formula & system & method & remark & E_ads for reactive adsorption from the gas phase (negative if exothermic) [eV] \\
\hline
O3 on SH/H-terminated Ge(100)-(2×1), one of each per dimer, with the SH groups all on one side of the dimer row & coverage 0.78 per nm², reacted: split into O2 (on Ge) and O (on Ge), 1 O-O bond opened & r²SCAN+rVV10 & not checked against measurements; other products may be lower & -5.80 \\
SiMe3(NHSiMe3) adsorbed on bare β-Si3N4(0001) & coverage 0.67 per nm², reacted: split into Si2C5H16N (on N and Si) and CH3 (on Si), 1 Si-C bond opened & rev-vdW-DF2//r²SCAN+rVV10 & not checked against measurements; the surface is metastable, as it has a lower form; other products may be lower & -5.04 \\